Calculated properties

HSE06+D3(BJ) gives AsSeBr (P2$_{1}$/m) a theoretical smallest direct gap of 1.589 eV, a hole mass (harmonic mean over directions) of 1.042 m_e, a shear modulus (Hill average) of 12.64 GPa, a Young's modulus (Hill average) of 32.64 GPa and a Poisson's ratio (Hill average) of 0.291. PBEsol gives Al$_{3}$Ti$_{6}$C$_{2}$N (Cm) (under biaxial strain of -1.2% in the (010) plane) a density of states within about 0.4 eV of the Fermi level of 0.436 states/eV per atom, an energy relative to the unstrained cell of 4.042 meV/atom and a mean in-plane stress, positive in tension of -4.222 GPa.